DFT results

| compound | space group | system | method | remark | result |
|---|---|---|---|---|---|
| nitrogen-on-oxygen substitutional defect in In2O3 (amorphous) | - | averaged across sites | hybrid DFT (HSE06) | a learned potential made the glass; not checked against measurements, and a related check on crystals missed; the RPA puts such levels lower in energy | transition level (-1/+1) below E_c 0.29 eV |
| A-La2O3 | - | C atom occupying a La lattice site, charge +3, spin 1, about C1 symmetry, nucleus: La with 7 O at 2.32 to 2.70 Å, 2.7 Å from the atom with the most spin | PBEsol on HSE06 geometries | a lower, rearranged state exists; not fully relaxed | local spin population from Voronoi analysis 0.010 electrons |
| gas-phase dissociative electron attachment e⁻ + TiCpH2 → TiH2⁻ + Cp | - | - | PBE0-D3(BJ)//ωB97X-D3(BJ) | not checked against measurements; a ground state's spin is unsure | thermochemical threshold E_th(0 K) 3.37 eV |
| dissociative electron attachment to gas-phase SF producing S⁻ and F | - | - | B2GP-PLYP-D3(BJ)//ωB97X-D3(BJ) | not checked against measurements | thermochemical threshold E_th(0 K) 1.53 eV |
| two-atom system of uncharged Cu and Sn in free space | - | lowest state found, referenced to the free atoms | scalar-relativistic r2SCAN | not checked against measurements | potential energy of interaction with the atoms 0.3 Å apart 8988.4 eV; potential energy of interaction with the atoms 0.35 Å apart 6033.0 eV; potential energy of interaction with the atoms 0.4 Å apart 4218.1 eV; potential energy of interaction with the atoms 0.45 Å apart 3031.7 eV; potential energy of interaction with the atoms 0.5 Å apart 2161.5 eV; potential energy of interaction with the atoms 0.6 Å apart 1151.2 eV |
| SnO2 (space group P42/mnm) with 1.56% of the O atoms replaced by H (8.6×10²⁰ cm⁻³) | - | neutral dopants in a periodic supercell, undoped r2SCAN lattice parameters, without SOC | HSE06 on r2SCAN geometries | this method missed its lab check | computed band gap change of the undoped host at the same electron concentration in a jellium background -0.086 eV; optical bandgap increase of the undoped host with as many excess electrons in a homogeneous neutralizing background 1.238 eV; optical effective mass m*_opt of the dopant-free host with as many extra electrons and a uniform neutralizing background 0.354 m_0; unscreened ħω_p (undoped host, same electron count, jellium background) 1.83 eV |
| aqueous conversion of [Zn(C4H4O6)(OH)(H2O)3]⁻ (distorted trigonal bipyramidal, singlet, ligand bound by 1 carboxyl O, protonated at alcohol O ×2) to [Zn(C4H4O6)(OH)(H2O)]⁻ (trigonal bipyramidal, singlet, ligand bound by 1 alcohol OH and 2 carboxyl O, protonated at alcohol O and coordinated alcohol O) | - | balanced by liquid water; ligand, in any protonation state: L-tartrate | ωB97M-V/SMD//B3LYP-D4 with no outer waters | not checked against measurements | standard ΔG at 25 °C -20.6 kJ/mol |
| bare W(110) slab | - | HfCl4 adsorbed on a full inhibitor layer of trichloro(propyl)silane (bound by Si(nPr)Cl3 → SiC3H7* + 3 Cl*; 1.3 per nm²), in-plane cell area 1.48 nm² | transition-state theory on r2SCAN+rVV10 | not checked against measurements; with estimated vibrations | activation energy of non-dissociative desorption at 250 °C (Arrhenius) 0.99 eV; log10 of the frequency factor for molecular desorption in s⁻¹ at 250 °C 18.3; log10(k_des/s⁻¹) for molecular desorption at 150 °C 6.5; log10(k_des/s⁻¹) for molecular desorption at 250 °C 8.8; log10(k_des/s⁻¹) for molecular desorption at 350 °C 10.3 |
| dimerized Si(100) (2×1) fully covered by OH/H pairs, one per dimer, with the OH groups in line along one side of the row | - | surface O atom (bonded to H and Si, and to Hf of the adsorbate; donating an H bond to O; level with the adsorbate-free surface's top heavy atom) beside intact adsorbed HfBr4, surface concentration Γ = 0.85 nm⁻² | r2SCAN ΔSCF on r2SCAN+rVV10 geometries | its lab check passed, but had no case like this | O 1s XPS binding energy referred to the vacuum level of the surface before adsorption and calibrated to a single measured peak 537.24 eV |
| elementary step CH3CHCH2* → CH3CCH2* + H* at the Al/Rh-terminated (110) surface of RhAl | - | - | r2SCAN+rVV10//rev-vdW-DF2 | the same calculation in rev-vdW-DF2 missed its lab check | activation energy (E_a) relative to the adsorbed reactant state 0.82 eV; E_a,app (from the gas-phase reactant) -0.37 eV |
| single W adatom on 4H-SiC(0001), with one H on each top Si atom | - | incl. any reaction with the surface | HSE06+D3(BJ)//r2SCAN+rVV10 | the same calculation in r2SCAN+rVV10 missed its lab check; it reacts with the surface, and a lower structure may well be missing; the program warned about an electronic state | E_bind vs. free atom (> 0 if bound) 2.99 eV |
| hydroxylated (-111) face of monoclinic-phase HfO2 with singly coordinated OH at 2.3 nm⁻² and bridging OH at 2.3 nm⁻² | - | band of the antisymmetric C-F stretch of CF bonded to C and two F (mixed with the skeletal bend at C bonded to C and three F; the lower in wavenumber of 2 such; one mode per cell) at the reacting site after the step OH* + CF3COOH → O2CCF3* + H2O, 1.3 nm² per periodic cell | rev-vdW-DF2 | the product may have lower forms | average bond length for the stretching mode 1.359 Å |
| H loss from CH3CH2CH2* to give CH3CH2CH* and H* on the Si-terminated (210) facet of HfSi (axis convention b < c < a) | - | - | rev-vdW-DF2 | not checked against measurements | reaction energy for separately adsorbed reactants and products -0.39 eV |
| TiBr4 adsorbed on fluorinated α-Al2O3(0001), with 15.3 bridging F per nm² | - | coverage 0.73 per nm², intact | rev-vdW-DF2//r2SCAN+rVV10 | not checked against measurements | energy of adsorption, negative when adsorption is favorable -0.33 eV |
| alpha-quartz SiO2 | No. 154 | Ge atom occupying a Si lattice site neighboring a P atom occupying a Si lattice site, charge 0, spin 1/2, about C1 symmetry, nucleus: O with 1 Si at 1.60 Å and 1 Ge at 1.78 Å, 1.78 Å from the atom with the most spin, the higher in isotropic coupling's size of 2 such | DD-PBE0 on HSE06 geometries | this charge is never the stable one | a_iso(¹⁷O) -76.0 MHz; oxygen-17 anisotropic hyperfine constant b, defined by A∥ = a + 2b -5.51 MHz; ¹⁷O quadrupole coupling constant -6.39 MHz; local spin population from Voronoi analysis 0.037 electrons |
| cubic diamond (C) | - | O substitutional neighboring an O substitutional, charge state -2 | DFT (r2SCAN) | such values missed their lab check | initial-state E_B(defective) − E_B(pristine) for C 1s, averaged over 4 atoms 2.0 Å from the defect center -0.28 eV; initial-state E_B(defective) − E_B(pristine) for C 1s, averaged over 2 atoms 2.2 Å from the defect center -5.15 eV; initial-state ΔE_B(C 1s) w.r.t. perfect crystal (avg. of 4 atoms at r = 2.7 Å from defect center, lower-valued of 2 site types at this r) -1.98 eV; average initial-state C 1s core-level shift (CLS, binding-energy scale) from pristine bulk for 4 atoms in the shell 2.7 Å from the defect center, higher in value of the shell's 2 environments -1.65 eV; initial-state ΔE_B(C 1s) w.r.t. perfect crystal (avg. of 2 atoms at r = 3.2 Å from defect center, lower-valued of 2 site types at this r) -1.88 eV; average initial-state C 1s core-level shift (CLS, binding-energy scale) from pristine bulk for 4 atoms in the shell 3.2 Å from the defect center, higher in value of the shell's 2 environments -1.33 eV |
| a-La2Si2O7 | - | reaction Si-O + H2O → Si-OH + H-O of one molecule with one Si-O bond, at a 1.64 Å scissile bond chosen as representative, where the attacked silicon has 4 O ligands and the leaving oxygen binds 1 Si and 2 La at 95° and 118° to the bond | PBE0-D3(BJ) on r2SCAN+rVV10 geometries | not checked against measurements; a learned potential made the glass; other bonds change too; the search is unsure in glasses with a metal | reactant complex energy with respect to the isolated molecule and the empty glass -0.28 eV |
| gas-phase ion-pair formation e⁻ + Ta(tBu)F4 → Ta(tBu)F3⁺ (rearranged) + F⁻ + e⁻ | - | - | r2SCAN-D4//ωB97X-D3(BJ) | not checked against measurements | thermochemical threshold E_th(0 K) 9.27 eV |
| parallel bilayer of ZrS2 on H-MoTe2 in AbA BcA stacking | - | sites labeled bottom to top, uppercase for anions and lowercase for cations, strained to the same lattice parameter | rev-vdW-DF2 in Quantum ESPRESSO on VASP's geometries | not checked against measurements; rough, as the gap is nearly or fully closed | Δφ (electrostatic potential in vacuum, above minus below) -430.8 mV |
| amorphous oxide with a metal composition of In:Ga:Zn = 1:2:1 | - | O atom (bonded to 1 In and 2 Ga; 3.72 Å from the defect) at an O vacancy holding one H (charge +1; as H on metal; the missing O was bonded to 1 In and 2 Ga; nearest metals Ga at 1.9 Å, In at 2.0 Å, Ga at 2.9 Å, In at 3.1 Å and Zn at 3.3 Å) | DFT (r2SCAN) | such values missed their lab check; a learned potential made the glass; includes a lasting rearrangement of the glass | ¹⁷O C_Q 6.09 MHz; EFG tensor asymmetry 0.26 |
| GaAl7N8 | No. 8 | As atom occupying a N lattice site, ordered alloy, lattice site 2a, coordination shell Al ×3, Ga ×1 at avg. 1.91 Å | hybrid DFT (HSE06) | the host's gap may be too narrow | donor level (0/+1) above E_v 1.19 eV; donor level (0/+1) below E_c 4.03 eV |
| interstitially H-doped (101) twin boundary in MnP-type NiSi | - | areal solute density 0.99 atoms/nm² | RPBE | not checked against measurements; a lower structure may exist | E_seg (best site, relative to the matching site in bulk NiSi, negative if bound) -0.68 eV |
| cubic Y2O3 | No. 206 | Ge atom occupying an Y lattice site, lowest-energy structure taken separately for each charge | DFT (r2SCAN) | not checked against measurements | minimum eigenvalue of the elastic dipole tensor P(q = +1), electron chemical potential at the VBM (positive for a defect that expands the host) -11.2 eV; intermediate principal value of the elastic dipole tensor (positive = expansive) for charge state +1, Fermi level at the VBM -11.2 eV; elastic dipole tensor, max. principal value (q = +1, E_F at VBM, > 0 for expansion) -6.1 eV |
| slab model of the orthorhombic Pca21 ZrO2 (010) surface (free-standing, 7 cation layers) | - | bulk P ∥ c, clean slab | r2SCAN+rVV10 | not checked against measurements | normalised mid-film polar displacement δ/δ_bulk along the bulk displacement direction 103 %; in-plane cation–anion polar displacement magnitude δ_∥ at the film center 0.299 Å; magnitude of the cation off-centring relative to the anions, perpendicular to the surface, at the centre of the film 0.004 Å |
| SnCl3⁺ + F + 2e⁻ channel in electron ionization of gaseous SnFCl3 | - | - | CCSD(T)//ωB97X-D3(BJ) | not checked against measurements | thermochemical threshold E_th(0 K) 13.35 eV |
| La3Pt3Bi4 | No. 220 | crystal structure from r2SCAN | DFT (r2SCAN) | without dispersion, so weakly bound layers or chains may lie too far apart | ballistic conductance per unit area across the (001) plane 0.198 ×10¹⁵ S/m²; ballistic conductance per unit area across the (110) plane 0.189 ×10¹⁵ S/m²; ballistic conductance per unit area across the (111) plane 0.191 ×10¹⁵ S/m² |
| CH adlayer on Si-terminated Mo3Si(110) | - | slab cell with a surface area of 1.35 nm² | optB88-vdW//rev-vdW-DF2 | not checked against measurements | mean formation energy per adsorbate at 0.7 per nm², against CH4(g) and H2(g) 1.31 eV; mean formation energy per adsorbate at 3.0 per nm², against CH4(g) and H2(g) 1.30 eV; mean formation energy per adsorbate at 5.9 per nm², against CH4(g) and H2(g) 1.37 eV; mean formation energy per adsorbate at 8.9 per nm², against CH4(g) and H2(g) 1.45 eV; mean formation energy per adsorbate at 11.8 per nm², against CH4(g) and H2(g) 1.53 eV |
| Al2O3/Ge(001) stack | - | model's 7 O atoms bonded to two Al in the amorphous Al2O3 in a stack | PBEsol on HSE06 geometries | atoms' shifts narrowly missed their lab check; one small model of the interface | avg. initial-state O 1s CLS vs. mean BE in the a-Al2O3 interior -1.06 eV; lowest initial-state contribution to the oxygen 1s chemical shift from the mean peak position inside the amorphous Al2O3 -1.57 eV; highest O 1s core-level BE shift excluding final-state effects, referenced to the mean line inside the amorphous Al2O3 -0.73 eV |
| gas-phase dissociative ionization e⁻ + Rh(CNMe) → Rh + CNMe⁺ + 2 e⁻ | - | CNMe: methyl isocyanide | r2SCAN-D4//ωB97X-D3(BJ) | not checked against measurements; a ground state's spin is unsure; an atom's spin-orbit lowering may be too small | thermochemical threshold E_th(0 K) 13.39 eV |
| rutile cell of 8 TiO2 formula units with 1 O replaced with N and 1 H inserted interstitially | - | lowest-energy configuration found, relaxed to zero stress, space group Cm, parent rutile axes with a ≤ b | PBEsol on r2SCAN+rVV10 geometries | this method missed its lab check | ε_∞ along a 7.40; high-frequency relative permittivity ε_∞ in the b direction 7.52; ε_∞ (E ∥ c) 8.79 |
| amorphous oxide with a metal composition of In:Ga:Zn = 1:1:4 | - | Zn atom (neighbours O at 1.96, 1.98, 2.06 and 2.06 Å; nearest metal Zn at 3.08 Å; 2.13 Å from the defect) at an O vacancy (charge +2; the missing O was bonded to 1 In, 1 Ga and 2 Zn; nearest metals Zn at 1.7 Å, Zn at 2.1 Å, Ga at 2.3 Å, In at 2.7 Å and Zn at 3.1 Å) | r2SCAN ΔSCF | not checked against measurements; a learned potential made the glass; without the cell's charged background, about 0.2 eV higher per unit of positive charge | zinc 2p core-level binding energy minus its mean value in the film without defects 0.56 eV |
| the aqueous equilibrium [Sn(OH)4(H2O)2] + NH3 ⇌ [Sn(NH3)(OH)4(H2O)] + H2O | - | - | PBE0-D3(BJ)/SMD//B3LYP-D4 with no outer waters | not checked against measurements, and ωB97M-V/SMD's mean absolute error on binding constants is 8.1 log units | log K at 25 °C 6.2 |